Computed values

[PBEsol] Co hopping along the coincidence-site interface of Cu(111) with Si-terminated cubic 3C-SiC(111), matched at 13:9 surface cells, rotated by 13.9°, SiC strained by -1.4% and -1.4% (remark: the same calculation in r2SCAN missed its lab check; an idealized interface): energy of the substitutional Co above the most stable state of Co there = 0.00 eV, energy of the pair of substitutional Co and a vacancy on Cu sites above the most stable state of Co there = 1.10 eV, energy of the Co interstitial or interstitialcy above the most stable state of Co there = 1.55 eV